DFT results

According to DD-PBE0 on HSE06 geometries, a nitrogen–tantalum defect pair (N_i–Ta_Hf) in monoclinic HfO2 (space group P21/c, No. 14) (charge +1, spin 1/2, about C1 symmetry, nucleus: Hf with 6 O at 2.03 to 2.24 Å and 1 N at 2.20 Å, 2.2 Å from the atom with the most spin) (remark: hardly checked against measurements for such a metal; this charge is never the stable one; the isotropic part lacks core polarization) has an isotropic component of the ¹⁷⁷Hf hyperfine tensor of 6.97 MHz and a dipolar ¹⁷⁷Hf hyperfine coupling constant T (A∥ = a_iso + 2T) of 1.38 MHz.